Task: estimate the r²SCAN result for B substituting for Si at the Σ5 (310)[001] symmetric tilt grain boundary in diamond-cubic Si (Si-site substitutional, d = 3.5 Å from the boundary plane, q = -1, 1 solute per 0.94 nm² of boundary area) (remark: not checked against measurements; no finite-size charge correction).
Answer: E_seg vs. substitutional solute in bulk Si (E_seg < 0: segregation favored) -0.08 eV